First-principles data

r2SCAN meta-GGA gives L21 SnCuRh2 (remark: not checked against measurements) a ballistic-limit conductance per cross-sectional area, current crossing the (001) plane of 0.586 ×10¹⁵ S/m², a ballistic-limit conductance per cross-sectional area, current crossing the (110) plane of 0.538 ×10¹⁵ S/m², a ballistic-limit conductance per cross-sectional area, current crossing the (111) plane of 0.556 ×10¹⁵ S/m² and a mean ballistic G/A, averaged over all planes of 0.557 ×10¹⁵ S/m².
transition-state theory on ωB97M-V//r²SCAN+rVV10 predicts that the reaction Hf(NMe2)4 → HfC8H24N4(H)* (in which the surface's O-H bond parts, with what it took from the surface in brackets; Hf(NMe2)4 = tetrakis(dimethylamido)hafnium) at a full inhibitor layer of 3-hexyne (bound by hexyne + H* → C6H11*; 2.5 per nm²) on amorphous HfO2 with 6.7 OH per nm² (1.19 nm² cell, gas at 10 Pa) (remark: not checked against measurements; one patch of a glass that a learned potential made; with estimated vibrations) has a base-10 logarithm of the unimolecular rate constant from the adsorbed state in s⁻¹ at 250 °C of 1.3.